Calculated properties

With HSE06 on r2SCAN geometries, we obtain for an In atom (bonded to 5 O; to 6 O without the defect; 2.36 Å from the defect) at an O vacancy (charge 0; the missing O was bonded to 2 In and 1 Ga; nearest metals Ga at 1.6 Å, In at 1.8 Å, In at 2.4 Å, Ga at 3.3 Å and Zn at 3.4 Å) in amorphous InGaZnO4 (cooled at 3 K/ps) (remark: such values missed their lab check, which had only other elements; a learned potential made the glass) a quadrupole coupling C_Q of ¹¹⁵In of -356 MHz.